* fcc Cu, substitutional manganese dopant, 3.7% Mn: r2SCAN meta-GGA a-axis length 3.595 Å, mean distance between the dopant and its 12 nearest neighbours 2.561 Å, change in cell volume per atom 1.271 %
* TaRh$_8$ [I4/mmm, tetragonal], (100) surface plane, 8.1 Å film: r2SCAN meta-GGA calculated energy band gap 0.00 eV
* tetragonal spinel ZnV$_2$O$_4$, silicon dopant on a zinc site, 1 in 4: HSE12s (remark: not the ground state) net spin magnetisation per cell 18 μB, largest local magnetic moment (spin contribution) 2.269 μB
* Mg3Rh2PdIn3 [P-62m], Cu substituting for Rh, 1 in 6: r2SCAN meta-GGA DOS within ~0.4 eV of E$_F$ 0.410 states/eV per atom
* RhCoCu2Al6 [P3m1, #156]: vdW-DF DOS within ~0.2 eV of E$_F$ 0.309 states/eV per atom
* CsAcS2 [R-3m]: r2SCAN+rVV10 calculated lowest direct band-gap energy E$_{dir}$ 3.041 eV
* La$_3$CSb [P6$_3$/mmc, hexagonal], (10$\bar{1}$0) surface plane, 12.1 Å film: r2SCAN meta-GGA DOS within ~0.2 eV of E$_F$ 1.084 states/eV per atom
* Cu$_4$In$_4$Se$_7$S [Imm2, orthorhombic]: B3LYP calculated energy band gap 1.09 eV
* Pd$_3$In [P6$_3$/mmc, hexagonal], (0001) surface plane, 20.4 Å film: HISS (remark: doubtful: it includes the strain energy of another functional's geometry) specific surface energy 1.23 J/m2
* MnV$_2$ZrO$_6$ [R3, rhombohedral]: r2SCAN+rVV10 largest local magnetic moment (spin contribution) 4.244 μB
* rocksalt ZrC, cerium dopant on a zirconium site, 1 in 16: MACE-MPA-0 (machine-learned potential) substitution energy E$_{sub}$ 2.22 eV
* Y$_5$IrZn$_4$ [P4/mmm, tetragonal], (110) surface plane, 7.4 Å film: r2SCAN+SOC work function 3.59 eV
* Cd$_3$S$_2$Te [P3m1, trigonal], (11$\bar{2}$0) surface plane, 4.3 Å film: r2SCAN+rVV10 CBM depth below vacuum 3.54 eV
* La$_2$Rh$_3$Ge [P6$_3$/mmc, hexagonal], (10$\bar{1}$0) surface plane, 14.6 Å film: HSE06 hybrid DFT calculated energy band gap 0.00 eV
* CoC$_4$N$_2$H$_4$Cl$_2$ [Cmmm, orthorhombic], freestanding sheet, 1 layer: PBEsol+DMFT calculated energy band gap 1.60 eV
* La$_2$Ir$_3$PdAl$_4$ [P$\bar{4}$m2, tetragonal], neutral palladium antisite on the lanthanum site, 40-atom cell, from the pure elements: OFR2 (remark: doubtful: it includes the strain energy of another functional's geometry) defect formation energy 2.79 eV